At the vdW-DF3-opt1 level, Sr2PtH4 (I4/mmm) shows an enthalpy of formation of -0.70 eV per atom.
According to LDA, orthorhombic MgYGaSn (Pmmm) (remark: doubtful: it includes the strain energy of another functional's geometry) has an enthalpy of formation of -0.54 eV per atom.